CsLaCdN2 (Cmc21), (100) surface, 5.6 Å film by PBEsol => calculated band gap 0.00 eV
cubic Na3Bi, (1 1 0)-oriented surface, 13.4 Å thick film by r2SCAN => ionization energy 3.53 eV
In2GaAl2Sb5 (No. 8), Ge_Al (site 1 of 2), site fraction 1/6 by r2SCAN (remark: doubtful: it includes the strain energy of another functional's geometry) => substitution energy 1.15 eV
tetragonal scheelite BiVO4, (0 0 1)-oriented surface, 5.9 Å thick film by PBE => surface energy 0.24 J/m2
hydrophilite (CaCl2), (0 0 1)-oriented surface, 4.1 Å thick film by HSE06 => electron affinity 2.09 eV
Cu2AlGaS4 (No. 82) by PBE (remark: doubtful) => mean electronic relative permittivity 7.629, long-wavelength refractive index (mean over directions) 2.762
stishovite (SiO2) (No. 136), (1 0 0)-oriented surface, 10.5 Å thick film by PBEsol => electron affinity 3.90 eV; vs experiment: SiO2 (amorphous): electron affinity = 0.9 eV (300 K, approximate)
wurtzite SnC by PET-OMAD-S (machine-learned potential) => volume 15.9 Å³/atom
Fe, (001)-oriented slab, ≈9-Å-thick layer by LDA (VWN) => density of states within about 0.2 eV of the Fermi level 0.976 states/eV per atom, spin polarisation near the Fermi level -27.94 %, largest spin moment on one atom 2.650 μB
Ti2CN (R-3m) by r2SCAN => lattice constant a 3.023 Å, lattice constant c 14.86 Å
MoTe2 (P21/m), sheet, 1 layer by PBE+D3(BJ) => cleavage energy 0.59 J/m2
MnCoPt3Ni3 (No. 115), neutral Pt_Co, 32-site supercell by LDA => mean outward shift of the defect site's first shell of neighbours 0.045 Å, largest shift of a host atom 0.065 Å